Simulation summary

C12H22Cl2MgN10O6 in No. 2
functional: r2SCAN+rVV10
electrons per atom (filled shells, C 2p): 2.7
band centre from the valence band top (filled shells, C 2p): -5.35 eV
electrons per atom (filled shells, O 2p): 5.1
band centre from the valence band top (filled shells, O 2p): -3.72 eV
electrons per atom (filled shells, N 2p): 3.4
band centre from the valence band top (filled shells, N 2p): -4.28 eV

Fe2Pd5Pt2 in No. 12
functional: DFT (r2SCAN)
elastic constant (C44): 99.0 GPa
elastic constant (C55): 60.9 GPa
elastic constant (C66): 101 GPa
elastic constant (C15): 16.3 GPa
elastic constant (C25): 3.8 GPa
elastic constant (C35): -23.3 GPa

Ti2Co12P7 in No. 174
functional: DFT (r2SCAN)
magnetic moment: 0.35 μB per atom

Ba2In2O5 in No. 25
functional: DFT (r2SCAN)
bulk modulus: 108 GPa

YIrGaAl4 in No. 123
functional: DFT (r2SCAN)
remark: metallic, and in good metals electrons carry most of the heat
bulk over shear modulus: 1.46
longitudinal sound speed: 5.78 km/s
transverse sound speed: 3.46 km/s
mean sound speed: 3.83 km/s
Debye temperature: 435 K
minimum lattice thermal conductivity: 1.0 W/(m K)

Pd4Ge in No. 65
functional: DFT (r2SCAN)
interband ε2 (3 eV): 12
interband ε2 (5 eV): 5.9

K3SbO4 in No. 13
functional: r2SCAN+SOC
valence spin splitting: 0.00 meV
valence spin splitting coefficient α: 0.00 eV Å
conduction spin splitting: 0.00 meV
conduction spin splitting coefficient α: 0.00 eV Å

Pd7Bi in No. 225
functional: DFT (r2SCAN)
reflectance (450 nm): 59 %
reflectance (550 nm): 61 %
reflectance (633 nm): 67 %
reflectance (650 nm): 67 %

Mg2Cu2Al3 in No. 12
functional: DFT (r2SCAN)
elastic constant (C44): 72.9 GPa
elastic constant (C55): 45.5 GPa
elastic constant (C66): 33.2 GPa
elastic constant (C15): 6.6 GPa
elastic constant (C25): -0.5 GPa
elastic constant (C35): 19.0 GPa

RuBi4I2 in I4/m
functional: r2SCAN+rVV10
elastic constant (C16): -5.9 GPa

MnCo2 in No. 227
functional: DFT (r2SCAN)
formation energy: -0.09 eV per atom

Sr2Au3 in No. 63
functional: DFT (r2SCAN)
mean Bader charge (Sr): 1.42 e
mean Bader charge (Au): -0.95 e